{"formula": "titanium monosilicide", "sg": "#62", "case": "Os diffusion via vacancies, on Ti's site, paired with a vacancy of Ti, axes b < c < a", "xc": "RPBE on r2SCAN geometries", "remark": "the same calculation in r2SCAN missed its lab check", "activation energy for diffusion with a frozen-in vacancy concentration [eV]": 2.59}
{"formula": "IrSi", "sg": "Pnma", "case": "Mn migration by the vacancy mechanism, on Ir's site, paired with a vacancy of Ir, axes b < a < c", "xc": "optB86b-vdW on r2SCAN geometries", "remark": "the same calculation in r2SCAN missed its lab check", "activation energy for diffusion with a frozen-in vacancy concentration [eV]": 2.57}
{"formula": "niobium monocarbide", "sg": "#225", "case": "Os diffusion via vacancies, on C's site, paired with a vacancy of C", "xc": "r2SCAN", "remark": "this method missed its lab check", "activation energy for diffusion with a frozen-in vacancy concentration [eV]": 2.34}